Calculated properties

Crystal & Space group & System & Method & Result \\
\hline
NbTe3 & Cmcm & - & r2SCAN+rVV10 & crystal density 7.37 g cm⁻³; energy above the lowest-energy combination of other phases 17 meV atom⁻¹; cohesive energy (E$_{coh}$) 4.00 eV/atom; DOS at E$_{F}$ 0.41 per eV per atom \\
ilmenite-type CuVO$_{3}$ & R-3, no. 148 & gap: G0W0, wavelength: 589, thickness: 30 & G0W0@r2SCAN & calculated target G0W0 bandgap for the scissors-shifted spectrum 0.46 eV \\
Mo4 O8 Si1 & F-43m, no. 216 & - & r2SCAN & bulk modulus B$_{0}$ 178 GPa \\
F10 Mn2 O2 Rb6 Zr1 & I4/mmm, no. 139 & - & PBEsol+U & high-frequency dielectric constant 2.59; lowest optical phonon frequency 24 cm^-1; top of the phonon spectrum at Γ with the LO–TO correction applied 523 cm^-1; largest principal value of Z*(Zr) 6.92 e; largest principal refractive index 1.64 \\
Ge3 In1 O4 Sc4 & P-4m2, no. 115 & (103) facet & r2SCAN & surface energy 0.83 J/m2 \\
Mg3Nb6O11 & P-3m1 & - & HSE06 & lattice thermal conductivity along the most conductive direction at 300 K from the Boltzmann transport equation with HSE06 20.92 W/(m·K) \\
B1 C2 F13 O1 Se1 & P1, no. 1 & - & r2SCAN+D4 & mean atomic volume 14.4 A^3/atom \\
Lu1 Na7 S1 Se1 & R-3m, no. 166 & - & r2SCAN & bulk modulus B$_{0}$ 13 GPa \\
kyawthuite (BiSbO4) & C2/c & - & r2SCAN+rVV10 & ΔE$_{f}$ -1.59 eV/atom \\
Mg1 Te3 Zn1 & Pnma, no. 62 & - & HSE06 & calculated smallest direct gap 1.97 eV \\
Ir1 Si2 & Fm-3m, no. 225 & - & r2SCAN, from the Fermi surface & directionally averaged Drude plasma energy 6.54 eV \\
Hg1 Mg1 S1 Se1 & R3m, no. 160 & - & r2SCAN+rVV10 & ΔE$_{f}$ -0.88 eV/atom \\